| formula | symmetry | case | functional | remark | result |
|---|---|---|---|---|---|
| YRhPdIn | F-43m | (110) surface, 9.4 Å film | HISS | - | theoretical E_g 0.00 eV |
| cubic intermetallic VZn7 | No. 225 | Hg_Zn (next to 12 Zn), substitution level 1/28 | optB86b-vdW | doubtful: it includes the strain energy of another functional's geometry | substitution energy E_sub 0.60 eV |
| Ca2CuFeO3Se | P4/nmm | (100) surface, 7.6 Å film | MACE-MPA-0 (machine-learned potential) | - | γ_surf 0.66 J/m² |
| orthorhombic tin germanide SnGe3 | No. 25 | (110)-oriented surface, H-terminated 10.6 Å slab | PET-MAD-S 1.6 (machine-learned potential) | - | surface energy referenced to the bulk and molecular H2 0.555 J/m² |